Calculated properties

crystal, system, method, normal kinetic energy of SiH2 at 8.95 fs [eV], normal kinetic energy of SiH2 at 19.46 fs [eV], normal kinetic energy of SiH2 at 33.43 fs [eV], normal kinetic energy of SiH2 at 52.35 fs [eV], normal kinetic energy of SiH2 at 85.35 fs [eV], normal kinetic energy of SiH2 at 131.55 fs [eV]
"(100) face of Si0.5Ge0.5, 2×1 reconstructed and covered with one hydrogen per dimer atom, after gaining 1.6 HCl units per square nanometer", "recoil ejection of SiH2 from the surface, kick along the outward normal to the group SiH2 as a whole, which has 1 Si-Si and 1 Si-Ge bonds to the surface and whose Si lies 1.87 Å below the highest atom, 1.22 nm² cell at 0 K, one trajectory after a recoil of 5.673 eV", r²SCAN molecular dynamics, 4.80, 3.04, 1.39, 0.58, 0.26, 0.14